Calculated properties

Crystal & Space group & Theory & Remark & Result \\
\hline
WO$_2$ & Fm$\bar{3}$m & PBEsol & without LO-TO splitting & ω$_{max}$(Γ) 552 1/cm \\
Ti$_3$N & R$\bar{3}$c & vdW-DF2 & - & computed energy gap 0.00 eV \\